Within RPBE//r2SCAN+rVV10, the ligand transfer O* + NbF5 → O-NbF4* + F*, which hands F to a top Sn atom (originally bonded to 5 O) on bare rutile SnO2(110) (1.29 nm² cell) (remark: not checked against measurements; sensitive to the slab's thickness) is found to have an E<sub>ads</sub> of the reactant prior to reaction (more negative = stronger binding) of -0.50 eV.
Within RPBE//r2SCAN+rVV10, the reaction ZnEt2 → ZnEt* + Et* (dissociative adsorption) on bare monoclinic HfO<sub>2</sub>(-111) (cell area 1.31 nm²) (remark: not checked against measurements) is found to have an E(pre-reaction complex) − E(surface) − E(gas-phase reactant) of 0.52 eV, a reaction energy ΔE (separated reactants → product) of 0.61 eV and a reaction energy from the separated reactants to the product, at the best site found of 0.61 eV.
Within RPBE//r2SCAN+rVV10, the ligand transfer F* + AlCl(CH3)2 → CH3* + AlFCl(CH3), which hands CH3 to a top Y atom (originally bonded to 3 O and 3 F) on F-terminated bixbyite Y<sub>2</sub>O<sub>3</sub>(111) (3.1 F nm⁻²) (1.94 nm² supercell) (remark: not checked against measurements; the reagent may bind far more strongly at the surface's O) is found to have an E<sub>ads</sub> of the reactant prior to reaction (more negative = stronger binding) of -1.22 eV.
Within HSE06-D3(BJ)//r2SCAN+rVV10 with a CCSD(T) cluster correction, the reaction O-SiH(NMe2)2* + OH → O-SiH(NMe2)(OH)* + NMe2 (ligand's substitution by a radical; following O-H* + SiH(NMe2)3 → O-SiH(NMe2)2* + HNMe2; the grafted Si is bonded to one O of the surface) on OH-terminated α-cristobalite SiO<sub>2</sub>(101) with 4.9 OH nm⁻² as single silanols (cell area 1.63 nm²) (remark: not checked against measurements; an electron probably moves, or a bond changes, on adsorption; the surface has already gained unpaired spins) is found to have an E(pre-reaction complex) − E(surface) − E(gas-phase reactant) of -1.81 eV.
Within HSE06-D3(BJ)//r2SCAN+rVV10, the reaction As(CH3)3(g) → As(CH3)2* + CH3* (dissociative adsorption) at the two atoms of one dimer (bare As and bare As) on clean GaAs(001)-c(4×4)β (the dimer is the middle one of its block, 1.28 nm² cell) (remark: not checked against measurements) is found to have an adsorption energy before reaction, E(adsorbed) − E(separated) of -0.80 eV and a reaction energy at the most stable site found, from separated reactants to product of -0.98 eV.
The etch step Cl(g) → Cl (on the site's own Si), with the surface's Ge-Si parted (the first reaction of Cl• near the Si-Si back bond of (*Ge)(*Si)SiCl2; once the site has reacted with 1 Cl2; Ge in place of one of the site's Si neighbours) on Cl-terminated Si(100)-(2×1) (one Cl per dimer atom) (cell area 1.18 nm²) was studied in HSE06-D3(BJ)//r2SCAN+rVV10 (remark: not checked against measurements; includes the strain of a crowded layer; without the halogen atom's spin-orbit coupling), where its E<sub>ads</sub> = E(surface + reactant) − E(surface) − E(reactant) equals -0.32 eV and its product energy relative to the separated reactants equals -2.59 eV.
Within RPBE//r2SCAN+rVV10, the etch step HCl(g) → Cl (on 1 Al) + H (on 1 O), with the surface's O-Al and O-Al parted (HCl splitting its H-Cl bond, starting over Al and O) on amorphous Al2O3 with 7.2 F per nm² (1.11 nm² cell) (remark: not checked against measurements; one patch of a glass that a learned potential made; the surface is metastable, as it has a lower form) is found to have an E<sub>ads</sub> = E(surface + reactant) − E(surface) − E(reactant) of -0.27 eV.
Within RPBE//r2SCAN+rVV10, the etch step (*Ge)(*GeF)2GeF + HF(g) → (*GeF)2GeF2 + *GeH (HF breaking the Ge-Ge back bond) on Ge(110), with one F on each top Ge atom (1.36 nm² cell) (remark: not checked against measurements) is found to have an E<sub>ads</sub> = E(surface + reactant) − E(surface) − E(reactant) of 0.03 eV and a product energy relative to the separated reactants of 0.24 eV.
Within HSE06-D3(BJ)//r2SCAN+rVV10, the etch step (*N)2(*NH)SiF + COF2(g) → (*N)2SiF2 + *NH(COF) (COF2 breaking the Si-N back bond (to *NH)) on β-Si3N4(0001) with 6.0 F and 6.0 NH per nm² (1.50 nm² cell) (remark: not checked against measurements) is found to have an E<sub>ads</sub> = E(surface + reactant) − E(surface) − E(reactant) of -0.30 eV, a product energy relative to the separated reactants of 1.74 eV and a reaction energy from separated reactants to product at the most favorable site found of 0.87 eV.
Within rev-vdW-DF2//r2SCAN+rVV10, the reaction ZnEt2 → ZnEt* + Et* (dissociative adsorption) on bare InP(110) surface (1.47 nm² supercell) (remark: not checked against measurements) is found to have an adsorption energy before reaction, E(adsorbed) − E(separated) of -0.81 eV, a reaction energy from separated reactants to product of -1.22 eV and a reaction energy at the most stable site found, from separated reactants to product of -1.30 eV.
Within rev-vdW-DF2//r2SCAN+rVV10, the reaction H(g) + SiH2Cl* → SiH2* + HCl(g) (abstraction by a radical) at a surface Si atom on otherwise H-terminated 4H-SiC(0001) (neighbouring Si site occupied by H, cell area 0.98 nm²) (remark: not checked against measurements) is found to have an adsorption energy before reaction, E(adsorbed) − E(separated) of -0.03 eV, a reaction energy from separated reactants to separated products of -0.31 eV, an energy change from separated reactants to products still adsorbed on the surface of -0.42 eV and a desorption energy of the gaseous product of 0.12 eV.
The ligand transfer F* + SiCl2(CH3)2 → Cl* + SiFCl(CH3)2, which hands Cl to a top In atom (originally bonded to 3 O and 3 F) on F-terminated bixbyite In<sub>2</sub>O<sub>3</sub>(111) (3.4 F nm⁻²) (1.78 nm² supercell) was studied in HSE06-D3(BJ)//r2SCAN+rVV10 (remark: not checked against measurements; the reagent may bind far more strongly at the surface's O), where its E<sub>ads</sub> of the reactant prior to reaction (more negative = stronger binding) equals -0.56 eV.
The ligand transfer F* + AlCl(CH3)2 → Cl* + AlF(CH3)2, which hands Cl to a top Pb atom (originally bonded to 7 F) on β-PbF<sub>2</sub>(111) surface (1.35 nm² supercell) was studied in ωB97M-V//r2SCAN+rVV10 (remark: not checked against measurements), where its E<sub>ads</sub> of the reactant prior to reaction (more negative = stronger binding) equals -2.32 eV.
Within rev-vdW-DF2//r2SCAN+rVV10, the ligand transfer F* + SOCl2 → Cl* + SOFCl, which hands Cl to a top La atom (originally bonded to 9 F) on (0001) facet of LaF<sub>3</sub> (1.33 nm² supercell) (remark: not checked against measurements) is found to have an E<sub>ads</sub> of the reactant prior to reaction (more negative = stronger binding) of -0.61 eV, a reaction energy from the separated reactants to the separated products of -0.09 eV, a reaction energy with products still adsorbed, relative to the separated reactants of -0.46 eV and a product desorption energy of 0.37 eV.
The etch step H2O2(g) → H2O (near the surface, with no covalent bond to it) + O (on a further C and a further H), with the surface's C-H parted (the first reaction of H2O2 near the C-C dimer bond of (*C)2(*CH)CH) on diamond(100)-(2×1), with one H on each dimer atom (1.01 nm² cell) was studied in ωB97M-V//r2SCAN+rVV10 (remark: not checked against measurements), where its E<sub>ads</sub> of the reactant prior to reaction (more negative = stronger binding) equals -0.19 eV and its reaction energy relative to the separated reactants equals -3.21 eV.
The reaction O-H* + ZnMe2 → O-ZnMe* + CH4 (first ligand exchange) on a-InGaZnO<sub>4</sub> slab with a surface OH concentration of 6.9 per nm² (cell area 1.16 nm²) was studied in rev-vdW-DF2//r2SCAN+rVV10 (remark: not checked against measurements; one patch of a glass that a learned potential made), where its E(pre-reaction complex) − E(surface) − E(gas-phase reactant) equals -0.73 eV, its reaction energy from separated reactants to separated products equals -1.16 eV, its reaction energy from separated reactants to separated products at the most favorable site found equals -1.34 eV, its relative energy of the adsorbed product state before desorption (separated reactants = 0) equals -1.35 eV and its desorption energy of the gas-phase product equals 0.19 eV.
The reaction NH3 → NH2* + H* (dissociative adsorption) on bare InAs(110) (1.57 nm² cell) was studied in RPBE//r2SCAN+rVV10 (remark: not checked against measurements), where its adsorption energy before reaction, E(adsorbed) − E(separated) equals -0.61 eV, its reaction energy from separated reactants to product equals 1.02 eV and its reaction energy at the most stable site found, from separated reactants to product equals 0.63 eV.
Within HSE06-D3(BJ)//r2SCAN+rVV10, the etch step (*Ge)(*GeH)(*Si)Si(OH) + HF(g) → (*Ge)(*Si)SiF(OH) + *GeH2 (HF breaking the Si-Ge dimer bond) on Si<sub>0.5</sub>Ge<sub>0.5</sub>(100) with Si–OH and Ge–H on every dimer, alternating between the two sides of the row (Si site, nearest neighbors before the step: O 1.66 Å, Si 2.36 Å, Ge 2.40 Å, Ge 2.46 Å, bond broken: 2.46 Å, cell area: 1.22 nm²) (remark: not checked against measurements; one random arrangement of the alloy) is found to have an E<sub>ads</sub> = E(surface + reactant) − E(surface) − E(reactant) of -0.67 eV.
Within ωB97M-V//r2SCAN+rVV10, the ligand transfer F* + B(CH3)3 → CH3* + BF(CH3)2, which hands CH3 to a top Al atom (originally bonded to 5 F) on α-AlF3(11-20) (1.39 nm² cell) (remark: not checked against measurements) is found to have an E<sub>ads</sub> of the reactant prior to reaction (more negative = stronger binding) of -0.69 eV, a reaction energy from the separated reactants to the separated products of 0.17 eV, a reaction energy with products still adsorbed, relative to the separated reactants of -0.52 eV and a product desorption energy of 0.70 eV.
Within HSE06-D3(BJ)//r2SCAN+rVV10, the ligand transfer F* + TiCl4 → Cl* + TiFCl3, which hands Cl to a top Ga atom (originally bonded to 6 F) on sixfold-coordinated site on GaF<sub>3</sub>(01-12) (2.01 nm² supercell) (remark: not checked against measurements) is found to have an E<sub>ads</sub> of the reactant prior to reaction (more negative = stronger binding) of -1.45 eV, a reaction energy from the separated reactants to the separated products of -0.24 eV, a reaction energy with products still adsorbed, relative to the separated reactants of -0.82 eV, a product desorption energy of 0.58 eV and a reaction energy with the surface in its lowest-energy configuration found, separated reactants to separated products of -0.45 eV.
Within rev-vdW-DF2//r2SCAN+rVV10, the ligand transfer F* + NbCl5 → Cl* + NbFCl4, which hands Cl to a top Al atom (originally bonded to 4 F and 2 O) on amorphous AlOF (1.39 nm² cell) (remark: not checked against measurements; one site of one small amorphous model; the starting site has a lower form) is found to have an E<sub>ads</sub> of the reactant prior to reaction (more negative = stronger binding) of -1.40 eV, a reaction energy from the separated reactants to the separated products of 0.10 eV, a reaction energy with products still adsorbed, relative to the separated reactants of -0.06 eV and a product desorption energy of 0.16 eV.
The ligand transfer F* + BCl3 → Cl* + BFCl2, which hands Cl to a top Ba atom (originally bonded to 7 F) on (111) facet of BaF<sub>2</sub> (1.48 nm² supercell) was studied in RPBE//r2SCAN+rVV10 (remark: not checked against measurements), where its E<sub>ads</sub> of the reactant prior to reaction (more negative = stronger binding) equals -0.47 eV, its reaction energy from the separated reactants to the separated products equals -0.66 eV, its reaction energy with products still adsorbed, relative to the separated reactants equals -0.58 eV and its product desorption energy equals -0.09 eV.
The reaction NH2N(CH3)2(g) → NH2* + N(CH3)2* (dissociative adsorption; NH2 goes to the In rest atom and N(CH3)2 to the In adatom) at an adatom and the nearest rest atom (bare In and bare In) on InN(0001)-(2×2)-In_ad, clean surface (1.30 nm² supercell) was studied in rev-vdW-DF2//r2SCAN+rVV10 (remark: not checked against measurements; its electronic state is in doubt; the surface has already gained unpaired spins), where its adsorption energy before reaction, E(adsorbed) − E(separated) equals -1.34 eV.
The reaction S-H* + Ti(NMe2)4 → S-Ti(NMe2)3* + HNMe2 (first ligand exchange) on zinc-blende ZnS(110), with one H<sub>2</sub>S for each top Zn, a third of them split into SH and H (1.22 nm² supercell) was studied in r2SCAN+rVV10 (remark: not checked against measurements; the reference surface relaxed to a lower form), where its adsorption energy before reaction, E(adsorbed) − E(separated) equals -0.70 eV, its reaction energy from separated reactants to separated products equals -1.11 eV, its energy change from separated reactants to products still adsorbed on the surface equals -1.90 eV and its desorption energy of the gaseous product equals 0.79 eV.
The reaction SiH3(NiPr2) → SiH3* + NiPr2* (dissociative adsorption) on bare wurtzite ZnO(10-10) (1.34 nm² cell) was studied in RPBE//r2SCAN+rVV10 (remark: not checked against measurements), where its adsorption energy before reaction, E(adsorbed) − E(separated) equals 0.61 eV.
Within RPBE//r2SCAN+rVV10, the etch step HF(g) → F (on 1 Ga) + H (on 1 P) (HF splitting its H-F bond, starting over Ga and P) on bare GaP(110) surface (1.25 nm² supercell) (remark: not checked against measurements) is found to have an E<sub>ads</sub> of the reactant prior to reaction (more negative = stronger binding) of -0.27 eV, a reaction energy relative to the separated reactants of -0.59 eV and an energy change for the same dissociation on going from isolated reactants to the most stable product identified (whose bonding need not match the equation) of -0.79 eV.
The ligand transfer F* + SiBr4 → Br* + SiFBr3, which hands Br to a top Mg atom (originally bonded to 5 F) on (110) facet of MgF<sub>2</sub> (1.58 nm² supercell) was studied in RPBE//r2SCAN+rVV10 (remark: not checked against measurements), where its E<sub>ads</sub> of the reactant prior to reaction (more negative = stronger binding) equals 0.25 eV and its reaction energy with products still adsorbed, relative to the separated reactants equals 0.82 eV.
Within r2SCAN+rVV10, the reaction N-H* + InMe3 → N-InMe2* + CH4 (first ligand exchange) on (10-10)-oriented GaN functionalized with a single NH<sub>2</sub> at every surface Ga site and a single H at every surface N site (cell area 0.99 nm²) (remark: not checked against measurements) is found to have an E(pre-reaction complex) − E(surface) − E(gas-phase reactant) of -1.14 eV, a reaction energy from separated reactants to separated products of -1.12 eV, a reaction energy from separated reactants to separated products at the most favorable site found of -1.95 eV, a relative energy of the adsorbed product state before desorption (separated reactants = 0) of -1.38 eV and a desorption energy of the gas-phase product of 0.25 eV.
Within rev-vdW-DF2//r2SCAN+rVV10, the ligand transfer F* + Sn(acac)2 → acac* + SnF(acac), which hands acac to a top Hf atom (originally bonded to 6 F) on HfOF<sub>2</sub> in the amorphous phase (1.39 nm² supercell) (remark: not checked against measurements; one site of one small amorphous model) is found to have an E<sub>ads</sub> of the reactant prior to reaction (more negative = stronger binding) of -1.10 eV, a reaction energy from the separated reactants to the separated products of -0.74 eV, a reaction energy with products still adsorbed, relative to the separated reactants of -1.48 eV and a product desorption energy of 0.74 eV.